Simulation summary

Q: What does WC give for a thin film exposing the (010) face of LaCo2Zn5 (about 7 Å thick (on the ordered crystal's own axes)) (remark: doubtful)?
A: The density of electronic states g(E) within roughly 0.2 eV on either side of the Fermi level is 0.605 states/eV per atom.

Task: estimate the rev-vdW-DF2 result for a (001)-oriented NiBi2 surface (Pa-3, #205) (9.7 Å film).
Answer: density of electronic states g(E) within roughly 0.2 eV on either side of the Fermi level 0.551 states/eV per atom